Calculated properties

r2SCAN+rVV10 run on amorphous SiO2 with 4.1 OH per nm², reaction C6H4N3* + H2O → benzotriazole + OH* at a full inhibitor layer of benzotriazole (bound by benzotriazole + OH* → C6H4N3* + H2O; 2.1 per nm²), 1.45 nm² cell (remark: this method missed its lab check on layers' densities and losses; a higher saddle may lie on the way; one patch of a glass that a learned potential made; the slab has a lower form) finished: activation energy from the adsorbed state = 0.67 eV, energy of the transition state with respect to the separated reactants = -0.06 eV
HSE06-D3(BJ)//r2SCAN+rVV10 run on Si(001)-(2×1):H surface, apart from the reacting sites, reaction NH3(g) → NH2* + H* (dissociative adsorption) at the two atoms of one dimer (bare Si and bare Si), lateral cell area of 2.36 nm² (remark: r2SCAN+rVV10 missed its lab check on barriers) finished: activation barrier relative to the adsorbed state = 0.90 eV, E_TS − E(separated reactants) = -0.53 eV, reverse barrier = 1.83 eV